Computed values

* γ-TiCu (P4/nmm), +4.5% shear strain between [100] and [001]: HISS (remark: without LO-TO splitting) highest-frequency Γ mode without LO–TO splitting 335 cm-1